formula; case; theory; surface deformation energy [eV]; molecular deformation energy on adsorption [eV]; adsorbate-surface interaction energy E_int at the adsorbed geometry [eV]; E_ads,nl (nonlocal dispersion part of the adsorption energy) [eV]
bis(hexafluoroacetylacetonato)copper adsorbed on α-cristobalite SiO2(101) with 4.9 single silanols per nm²; coverage 0.61 per nm², intact; r2SCAN+rVV10; 0.19; 0.12; -1.55; -0.76